Calculated properties

compound & symmetry & system & functional & remark & result & experimental value \\
\hline
Sn₃Ge₃Si₂ & P3m1 & - & r2SCAN & - & unit cell dimension a 4.203 angstrom; length of lattice vector c 13.84 angstrom; density ρ 4.944 g/cm3; average nearest-neighbor distance 2.537 angstrom & - \\
Zn₃Mg₃S₅Se & P3m1 & - & PBEsol & - & heat of formation -1.08 eV atom⁻¹ & - \\
Ni₂MnSc & P4/mmm & - & HSE06 & - & electronic density of states near the Fermi level (within about 0.4 eV) 0.291 states/eV per atom; DOS spin polarization near E_F 13.54 %; maximum phonon frequency at Γ (simulation cell) 288.3 cm⁻¹; maximum atom-resolved spin moment 4.200 μB & - \\
SrMgO2 & P3121 & on the lattice of BaMgO2 & rigid-ion Morse (force field) & without LO-TO splitting & highest optical phonon frequency at Γ 582 cm⁻¹ & - \\
cadmium nitride (Cd₃N₂) & C2/m & - & PET-MAD-S 1.6 (machine-learned potential) & - & heat of formation 0.46 eV atom⁻¹ & Cd3N2 (Sc2O3 type, Ia-3): formation enthalpy 38.6 kcal/mol, or 0.335 eV/atom (298 K) \\
CaGeTe2 & P4/mmm & - & PET-MAD-S 1.6 (machine-learned potential) & without LO-TO splitting & highest optical phonon frequency at Γ 197 cm⁻¹ & - \\
LaBr2 & R3m & +1.2% biaxial strain in the (0001) plane & r2SCAN+D3(BJ) & - & lowest zone-centre optic mode frequency (negative when imaginary) 71.95 cm⁻¹ & - \\
Al₂Ga₂N₃P & P3m1 & - & PBEsol & - & Debye temperature (elastic) 598.9 K & - \\
chalcopyrite copper gallium selenide & - & - & PET-OMAD-S (machine-learned potential) & without LO-TO splitting & highest optical phonon frequency at Γ 239 cm⁻¹ & highest zone-centre phonon 273 cm⁻¹ (chalcopyrite, single crystal, E mode, Raman) \\
CuAgAsO₄ & I4̄ & - & r2SCAN-L & - & net magnetic moment μ 0.14 μ_B/atom & - \\
B₂PSb & R3m & - & r2SCAN & without LO-TO splitting & highest optical phonon frequency at Γ 768 cm⁻¹ & - \\
Ta4ZrNbW2Co4 & Amm2 & +1.5% biaxial strain in the (001) plane, other dimensions held & r2SCAN & - & electronic density of states near the Fermi level (within about 0.4 eV) 0.906 states/eV per atom; elastic strain energy 10.32 meV/atom; mean in-plane stress σ_∥ (positive = tensile) 6.860 GPa & - \\
GaAl2As2P & Cm & - & PBEsol & - & heat of formation -0.43 eV atom⁻¹ & - \\
wurtzite MgSe & P63mc & +1.5% biaxial strain in the (11-20) plane, other dimensions held & r2SCAN & - & lowest zone-centre optic mode frequency (negative when imaginary) 61.80 cm⁻¹; direction-averaged optical dielectric constant 4.230; isotropically averaged refractive index n(λ → ∞) 2.057 & unstrained MgSe (phase not stated): refractive index 2.44 (at 589 nm); unstrained MgSe (rock salt, Fm-3m): electronic permittivity 5.9 \\
hcp nickel & - & - & optB86b-vdW & - & net magnetic moment μ 0.60 μ_B/atom & Ni (Fm-3m): saturation moment per atom 0.605 μB (absolute saturation) \\
CuNb₂CS₂ & P3m1 & - & PBEsol & - & heat of formation -0.82 eV atom⁻¹ & - \\